{"formula": "BeAlAsTe", "sg": "#160", "case": "temperature: 300", "xc": "r2SCAN", "lattice thermal conductivity along the most conductive direction at room temperature (BTE, r2SCAN) [W/mK]": 60.41, "isotropic average of the lattice thermal conductivity tensor at room temperature without isotopic disorder (phonon Boltzmann equation, r2SCAN meta-GGA) [W/mK]": 64.50, "relative weight of four-phonon processes in the scattering of heat-conducting phonons at room temperature (r2SCAN Boltzmann transport) [%]": 10.7, "Λ_50 at room temperature (phonon BTE, r2SCAN) [nm]": 174.9, "r2SCAN phonon thermal conductivity in the a direction at room temperature from Boltzmann transport theory [W/mK]": 60.41, "lattice contribution to the thermal conductivity along b at room temperature (Boltzmann transport, r2SCAN meta-GGA) [W/mK]": 60.41}
{"formula": "Mg7ZnO8", "sg": "#225", "case": "(3 1 1)-oriented surface", "xc": "r2SCAN", "surface energy per unit area [J m⁻²]": 2.08}
{"formula": "InGa12AlN14", "sg": "#25", "case": "temperature: 300, bands: hse06, doping: 19", "xc": "Boltzmann transport at a constant relaxation time (r2SCAN's bands fitted to HSE06's, with spin-orbit coupling)", "S (p = 10¹⁹ cm⁻³, T = 300 K, constant τ) [μV/K]": 263, "conductivity mass of holes (p = 10¹⁹ cm⁻³, T = 300 K) [mₑ]": 0.79, "Fermi surface complexity factor at a hole concentration of 10¹⁹ cm⁻³ and 300 K": 0.9, "peak thermoelectric power factor (PF) for holes at room temperature with a constant relaxation time of 10 fs [μW/(cm K²)]": 3.0, "maximum p-type power factor along the best axis at room temperature (τ = 10 fs) [μW/(cm K²)]": 7.4, "p-type power factor anisotropy at room temperature (best-axis peak over worst-axis value at the same doping)": 646.2}
{"formula": "CuAsTe", "sg": "#62", "xc": "r2SCAN", "E_f [eV atom⁻¹]": -0.07}